RbFeO₂ (P2₁, monoclinic) by r2SCAN+U → E(trial's own order) − E(lowest order found, collinear or not) 17.8 meV per magnetic atom, energy lowering due to spin noncollinearity with the structure frozen 15.2 meV per magnetic atom, angle between moments on the nearest non-collinearly aligned neighbours 134 degrees, noncollinear stabilization energy relative to the most stable collinear configuration 17.8 meV per magnetic atom, E(lowest coplanar or collinear) − E(noncoplanar) 0.0 meV per magnetic atom, energy gain of the most stable spin configuration, collinear or otherwise, over ferromagnetic alignment 315 meV per magnetic atom
CoAlO₃ (R3c, rhombohedral), temperature: 800 by PET-MAD corrected by r2SCAN+U → spread in axial thermal expansivity (largest minus smallest) from 300 to 800 K, by molecular dynamics with an interatomic potential corrected by density functional theory 0.1 ppm/°C
VPd₂ (Cmcm, orthorhombic) by r²SCAN → maximum local magnetic moment 1.60 μB, μ0M 0.00 T, unsigned degree of spin polarisation at EF 0.00 %, energy by which FM order is favored over the best competing order -124 meV per magnetic atom
Ba₄Be₄Si₁₉ (P4₂mc, tetragonal) by r²SCAN → shear modulus G 62 GPa, elastic modulus 145 GPa